Computed values

P on N's site next to a vacancy of N in wurtzite GaN (P63mc) (net spin 0 μB at charge +1 and 1 μB at charge 0, in a metastable form at charge +1) was studied in DFT-r2SCAN (remark: such energies were too low in their lab check), where its vertical photoionization energy (electron release from charge 0) equals 1.03 eV and its vertical emission energy if radiative (hole capture at charge 0) equals 1.34 eV.
perovskite-type BaZrO₃ with 2 Al on the Zr sublattice and 1 vacancy on the O sublattice per 8 formula units (lowest-energy ordering among those sampled, stress-free, SG Amm2, pseudocubic lattice parameters ordered a ≤ b ≤ c) was studied in DFT-PBEsol (remark: the same calculation in r2SCAN+rVV10 missed its lab check), where its soft-mode frequency along a equals 125 cm-1, its soft-mode frequency along b equals 125 cm-1, its soft-mode frequency along c equals 110 cm-1, its soft-mode share of the ionic permittivity along a equals 0.13, its soft-mode share of the ionic permittivity along b equals 0.13 and its soft-mode share of the ionic permittivity along c equals 0.52.
The reaction Al-O + H2 → Al-H + H-O of one molecule with one Al-O bond in a-HfAl₂O₅ (lowest value found among bonds of this type) was studied in r²SCAN on r²SCAN+rVV10 geometries (remark: barely checked against measurements; a learned potential made the glass; probably about 0.2 eV too low, to judge by coupled cluster on molecules; the search is unsure in glasses with a metal; includes a lasting rearrangement of the glass), where its transition-state energy (relative to the free gas and the empty glass) equals 0.83 eV.
Within HSE06+D3(BJ), S at the O site near the interface of a-HfO₂ on ML MoS₂ (a-HfO₂ side, 6.0 Å from interface 1, site with 3 Hf nearest neighbors) (remark: one site in one model; this method missed its lab check) is found to have an isotropic S-33 hyperfine coupling of the atom with the most spin (charge state +1) of 40.2 MHz.
Within HSE06-D3(BJ)//r²SCAN+rVV10, the reaction O-H* + Si(NCO)4 → O-Si(NCO)3* + HNCO (first ligand exchange) on hydroxylated α-Al₂O₃(0001) (15.3 bridging OH nm⁻²) (1.37 nm² supercell) is found to have a calculated gap of the thin slab with its surface states (before the step) of 5.60 eV, a highest occupied level of the slab (before the step, relative to vacuum) of -6.36 eV, a lowest unoccupied level of the slab (before the step, relative to vacuum) of -0.76 eV, a calculated gap of the thin slab with its surface states (after the step, with any gaseous product gone) of 5.74 eV, a highest occupied level of the slab (after the step, with any gaseous product gone, relative to vacuum) of -7.11 eV and a lowest unoccupied level of the slab (after the step, with any gaseous product gone, relative to vacuum) of -1.37 eV.
Within rev-vdW-DF2, the band of the Hf-O stretch of O bonded to Hf and three Zr (mixed with the Zr-O stretch of O bonded to Hf and three Zr; Zr-O stretch of O bonded to Hf and Zr; one mode per cell) at the reacting site before the step O-HfCl3* + H2O → O-HfCl2(OH)* + HCl (earlier: HfCl4 binds at O-H and loses Cl as HCl) on hydroxyl-covered monoclinic ZrO₂(-111) with 4.5 bridged OH groups per nm² (cell area 1.3 nm²) (remark: not checked against measurements; less sure, as it couples to atoms that were held) is found to have an infrared intensity (per cell, field normal to the surface) of 56 km/mol.
an O vacancy near the interface of SiO2 on 4H-SiC(1-100) (5.5 Å into the amorphous SiO2 from interface 1, at a site bonded to 2 Si) was studied in DFT-r2SCAN (remark: one site in one model; a metastable level in HSE06; the same calculation in HSE06 missed its lab check), where its transition level above valence band of 4H-SiC (+2/+1) equals 0.32 eV.
H interstitial near the o-Hf₀.₅Zr₀.₅O₂(100)/a-SiO₂ interface (6.2 Å into the orthorhombic Hf0.5Zr0.5O2 from interface 2, bonded to 1 O at charge +1, bonded to 1 Hf + 1 Zr at charge -1, Fermi level at the VBM of orthorhombic Hf0.5Zr0.5O2, against H2 molecules) was studied in HISS (remark: one site in one model; its depth differs with its charge; not checked against measurements), where its formation energy (charge +1) equals -3.39 eV.
an unsupported orthorhombic GeO₂(001) film (α-PbO₂ type, Pbcn, 6 cation layers) (Miller indices referred to a 4.3 × 5.3 × 4.8 Å cell, clean surface) was studied in r²SCAN+rVV10 (remark: not checked against measurements; the k-mesh can miss a band edge), where its ionisation energy (mean of both faces) equals 9.11 eV, its electron affinity (mean of both faces) equals 5.91 eV and its calculated band gap (counting any surface states) equals 3.21 eV.
The reaction Ca* + HfCl4(g) → [1 Hf in Ca's place, with 2 Cl adsorbed]* + CaCl2(g) at a top Ca atom (originally bonded to 5 O) on pristine CaO(100) surface (1.37 nm² surface cell) was studied in r²SCAN+rVV10 (remark: not checked against measurements), where its reaction energy of the conversion equals -2.37 eV.
Within DFT-r2SCAN, Ge_Zr substitutional defect in amorphous Ru₅₀Zr₅₀ (averaged over sites) (remark: not checked against measurements; a learned potential made the glass; only 1 site gave a value) is found to have a substitution energy (against bulk Ge and bulk Zr) of 0.78 eV.
A Hf atom (bonded to 1 H at 2.06 Å and 7 O at 2.08 to 2.48 Å; bonded to the added H; 4.0 Å into the monoclinic HfO2 from the interface) at interstitial H (charge -1; 4.2 Å into the monoclinic HfO2 from the interface) in a stack of monoclinic HfO2(001) on amorphous SiO2 was studied in HSE06 ΔSCF (remark: atoms' shifts narrowly missed their lab check; one small model of the interface; the frozen core made Hf's shifts 21% too large in test molecules), where its core-level Hf 4f binding-energy shift (relative to the same atom without the defect) equals -0.17 eV.
Within HSE06 ΔSCF on r²SCAN geometries, K on Al's site in wurtzite AlN (P63mc) (charge -2, atom: Al with 4 N at 1.80 to 1.92 Å, 3.2 Å from the defect) (remark: such values missed their lab check, which had only other elements) is found to have a core-level Al 2p binding-energy shift (relative to the perfect crystal) of -1.22 eV.
An O atom (bonded to 1 In and 3 Zn; 2.90 Å from the defect) at an O vacancy holding one H (charge -1; as H on metal; the missing O was bonded to 1 In and 3 Zn; nearest metals In at 1.7 Å, Zn at 1.9 Å, Zn at 2.0 Å, Zn at 2.2 Å and Zn at 3.1 Å) in amorphous In-Zn oxide (In:Zn = 1:3) was studied in HSE06 on r²SCAN geometries (remark: such values missed their lab check; a learned potential made the glass; it may ionize in a larger cell; metals trap two of the electrons, and in HSE06 such forms are almost never as stable as charge +1; the sign means little, as η is near 1), where its quadrupole coupling C_Q of ¹⁷O equals -1.18 MHz.
Within ωB97M-V//ωB97X-D3(BJ), the product complex of the gas-phase protolysis Ru(CH2CHCH2)2(cod) + HCl → Ru(CH2CHCH2)(cod)Cl + CH3CHCH2 (singlet; cod: 1,5-cyclooctadiene) (remark: not checked against measurements) is found to have an enthalpy at 298 K relative to the separated reactants of -74.3 kJ/mol.
near-interfacial O_i defect in an a-SiO₂/a-InGaZnO₄ stack (in a-InGaZnO₄ 4.7 Å from interface 1, nearest neighbours 1 Ga + 1 In + 1 O when q = +2, 2 Ga + 2 In when q = -2) was studied in DFT-r2SCAN (remark: one site in one model; a metastable level in HSE06; the glass itself may hold the carrier; the defect moves or rebonds away from this site; its depth differs with its charge; the same calculation in HSE06 missed its lab check), where its transition level above valence band of amorphous InGaZnO4 (+1/0) equals 0.07 eV.
Within PBE0-D4//rev-vdW-DF2, solid Pt(C12H27O4Si)(cod)(Me) (C12H27O4Si has SMILES CC(C)(C)O[Si]([O-])(OC(C)(C)C)OC(C)(C)C) (molecular crystal, space group P21/c, 4 formula units per primitive cell) (remark: the same calculation in rev-vdW-DF2 missed its lab check on differences between like compounds) is found to have a static sublimation energy (no vibrations) of 118.1 kJ/mol, a sublimation enthalpy at 298 K (estimated as the static energy minus 2RT) of 113.2 kJ/mol and a D4 dispersion part of the static sublimation energy of 137.5 kJ/mol.
Within ωB97M-V/SMD//B3LYP-D4, the aqueous cleavage of the P-O bond of PO(OH)2-OPO(OH)2 (a cluster model of phosphosilicate glass) by F⁻ (3 further explicit waters, etchant at 1 mol/L, associative path) (remark: this method missed its lab check) is found to have a Gibbs energy barrier at 25 °C (largest rise from the reactants or any minimum reached first) of 87.5 kJ/mol and a log10 of the Eyring rate per bond in s⁻¹ (25 °C, 1 mol/L of etchant) of -2.5.
Ca on Hf's site next to a vacancy of O in monoclinic HfO2 (P21/c) (in its lowest form at each charge) was studied in DFT-r2SCAN (remark: its two charges lie on unlike sites or axes; not checked against measurements), where its transition level above valence band (-1/-2) equals 4.19 eV, its pressure coefficient of the transition level's height above the valence band (-1/-2) equals 4 meV/GPa and its pressure coefficient of the transition level's depth below the conduction band (-1/-2) equals 2 meV/GPa.
the prereaction complex for gas-phase formation of Ta(CH₃O)(NH₂)₄ and CH₃OH from Ta(CH₃O)₂(NH₂)₃ and NH₃ by protonolysis (multiplicity = 1) was studied in ωB97X-D3(BJ), where its entropy at 298 K and 1 bar relative to the separated reactants equals -144.1 J/(mol K) and its total Hirshfeld charge on the first reactant's atoms equals -0.24 e.
Within RPBE//rev-vdW-DF2, the reaction SiH* → H* + Si* on Si/Ti-terminated Ti5Si3(0001) (remark: not checked against measurements; the program warned about an electronic state) is found to have a reaction energy (each species adsorbed separately) of -0.83 eV.
Within DFT-PBEsol, the band of the rock of CH3 bonded to Si (mixed with the antisymmetric Si-C stretch of CH3 bonded to Si; the 2nd highest in wavenumber of 3 such; 2 modes per cell) at the reacting site after the step SiMe3(NMe2) → SiMe3* + NMe2* on Ga₂O₃(010) (β phase, clean surface) (cell area 1.4 nm²) (remark: such values missed their lab check in r2SCAN+rVV10; the product may have lower forms) is found to have a harmonic wavenumber (intensity-weighted mean) of 728 cm-1.
a CuInP2S6-type monolayer of CuYP2S6 (in a form with no polar shift, on its own relaxed lattice) was studied in DFT-PBEsol (remark: not checked against measurements), where its energy relative to the polar form equals 139.20 meV per 10-atom cell.
Within rev-vdW-DF2, the band of the symmetric N-H stretch of NH2 bonded to Si (one mode per cell) at the reacting site after the step N-H* + Hf(NMe2)4 → N-Hf(NMe2)3* + HNMe2 on β-Si₃N₄(0001) with 6.0 NH₂/nm² and 6.0 NH/nm² (cell area 1.5 nm²) (remark: not checked against measurements; the product may have lower forms) is found to have an infrared intensity (per cell, field normal to the surface) of 0.7 km/mol.
one Co adatom on graphene stretched biaxially by 1.5% was studied in transition-state theory on r²SCAN+rVV10 (remark: this method missed its lab check on barriers; functionals disagree on its spin; only a scale, as the barrier is under 3 kT), where its rate per path of hopping in the easiest direction (250 °C) equals 4.7e+11 s⁻¹ and its rate per path of hopping in the easiest direction (400 °C) equals 8.1e+11 s⁻¹.
Within ωB97M-V//ωB97X-D3(BJ), the gas-phase protolysis Si(OCH3)4 + HI → SiI(OCH3)3 + CH3OH is found to have a Eckart tunneling factor at the highest transition state (100 °C) of 1, a Eckart tunneling factor at the highest transition state (200 °C) of 1, a Eckart tunneling factor at the highest transition state (300 °C) of 1 and a Eckart tunneling factor at the highest transition state (400 °C) of 1.
N_O–Hᵢ in cubic Y₂O₃ (charge +1, spin 1/2, about C1 symmetry, nucleus: Y with 5 O at 2.19 to 2.34 Å, 1 N at 2.40 Å and 1 H at 2.66 Å, 2.4 Å from the atom with the most spin) was studied in PBEsol on HSE06 geometries (remark: this charge is never the stable one), where its net spin on the atom (in its Voronoi cell) equals -0.001 electrons.
Y migration by the vacancy mechanism in V2N (P-31m) (on V's site, paired with a vacancy of V, rich limits set by the pure elements or spontaneous vacancies, ignoring other compounds) was studied in DFT-r2SCAN (remark: this method missed its lab check; diffusion in real samples may be far faster), where its activation energy of diffusion with equilibrium vacancies (V-rich) equals 4.84 eV and its activation energy of diffusion with equilibrium vacancies (N-rich) equals 3.19 eV.
Within r²SCAN+rVV10, the band of the rock of CH3 bonded to Hf (mixed with the motion of the slab's own bonds; 3 modes per cell) at the reacting site after the step O-H* + Hf(MeCp)2Me(OMe) → O-Hf(MeCp)Me(OMe)* + MeCpH on hydroxylated α-cristobalite SiO₂(101) (single silanols, 4.9 OH/nm²) (cell area 1.6 nm²) (remark: such values missed their lab check in r2SCAN+rVV10; the product may have lower forms; less sure, as it couples to atoms that were held) is found to have a harmonic wavenumber (intensity-weighted mean) of 546 cm-1 and a harmonic wavenumber with D in place of H of 453 cm-1.
Within B3LYP-D4/C-PCM with 12 explicit outer waters, the [Cr(C₆H₄O₂)₂(H₂O)₂]⁻ anion in water (octahedral, quartet, ligand bound by 4 phenolic O; ligand, in any protonation state: catecholate) is found to have a mean bond length from Cr to the ligand's phenolic O of 1.973 Å, a mean bond length from Cr to water of 2.045 Å, a number of hydrogen bonds donated to the outer waters of 4 and a number of hydrogen bonds accepted from the outer waters of 7.
layered hexagonal (held flat) AlN with C on 4.17% of the anion sites and O on 4.17% of the anion sites (stress-free, Al48C2N44O2 cell) was studied in DFT-PBEsol (remark: not checked against measurements), where its lattice constant a equals 3.304 Å and its lattice constant c equals 4.164 Å.
An O atom (of a hydroxyl; neighbours Ga at 1.99 Å (which has 5 O), Ga at 1.99 Å (4 O), Ga at 2.03 Å (5 O); H at 0.998 Å; 1.0 Å from the defect) at an O vacancy with two H 4.2 and 7.2 Å away (charge +2; as one H on metal and a hydroxyl; the missing O was bonded to 3 Ga; the metals nearest to the vacant site are Ga at 1.9 Å, Ga at 2.2 Å, Ga at 2.3 Å, Ga at 3.0 Å and Ga at 3.0 Å) in amorphous In-Ga-O with In:Ga = 1:5 was studied in LAK ΔSCF on r²SCAN geometries (remark: a learned potential made the glass; without the cell's charged background, about 0.2 eV higher per unit of positive charge), where its core-level O 1s binding-energy shift (relative to its element's mean in the defect-free film) equals 2.16 eV.